DFT results

At the TPSS level, GaSc5As6 (space group P4/mmm, tetragonal) shows a volume of 21 Å³ per atom. According to PBEsol, Ir5Ru4 (space group I4/mmm, tetragonal) has a volume of 14 Å³ per atom.